Calculated properties

- Pm-3m FeNi3(100) on P42/nmc Zn3P2(001): r2SCAN+rVV10 with HSE06 band edges (remark: this method failed a lab check: a barrier's change between two metals on one substrate) Schottky barrier height for electrons 1.05 eV, Schottky barrier height for holes 0.12 eV
- interfacial H interstitial in the C49-TiSi2(021)/Si(110) contact, areal density 1.19 × 10¹⁴ cm⁻²: HSE (remark: the contact is strongly strained; an idealized interface; the same calculation in r2SCAN failed its lab check) interfacial segregation energy (Si bulk reference) -1.81 eV, energy change on moving the dopant from bulk C49-TiSi2 to the interface -1.03 eV, transfer energy of the impurity from bulk Si to bulk C49-TiSi2 -0.78 eV
- TiN(100) (Fm-3m)/Ti3B4(001) (Immm): r2SCAN+rVV10 separation work 1.87 J/m², closest atomic contact across the interface 2.21 Å, ΔΦ (film relative to the substrate) -0.98 eV
- crystalline Mo3Tl on top of amorphous ZrO2, interfacial oxygen 2 nm⁻²: r²SCAN (remark: a learned potential made the glass) work function of the separated electrode 4.660 eV, unrelaxed work of separation 2.746 J/m²
- PbS(100) (Fm-3m)/Ag2BaGeS4(001) (I-42m): r2SCAN+rVV10 separation work 0.39 J/m², closest atomic contact across the interface 2.81 Å, interface dipole (ID) -0.34 eV
- Ge/GaAs0.875P0.125 heterojunction, pseudomorphic on Ge(110): HSE06 + SOC (remark: this method failed a lab check: barrier for electrons) conduction band discontinuity ΔEc (positive if higher in the second layer) 0.054 eV
- 1L-Cu2WS4/1L-HfSe3: r2SCAN+rVV10 with HSE06 band edges (remark: this method failed a lab check: barrier for holes) valence band discontinuity ΔEv (positive if higher in the bottom layer) 0.671 eV
- WN/diamond(001): r²SCAN energy per unit interface area 1.44 J/m²
- interface between In(101) and MgF2(110) (rutile type): r2SCAN+rVV10 with HSE06 band edges Schottky barrier height for electrons 2.47 eV
- LaMg(111) (Pm-3m)/MgMoN2(0001) (P6_3/mmc): r2SCAN+rVV10 (remark: this method failed a lab check: work of separation) separation work 2.95 J/m²
- Pd3Sn on top of amorphous HfO2: r²SCAN (remark: a learned potential made the glass) work function of the separated electrode 4.602 eV, unrelaxed work of separation 0.848 J/m²
- interface between V(110) and SrF2(110) (fluorite type): r2SCAN+rVV10 (remark: this method failed a lab check: a work of adhesion's change between two substrates) ideal work of separation (W_sep) 0.82 J/m², min(W_sep, 2γ_metal) 0.82 J/m², Young's contact angle 136 degrees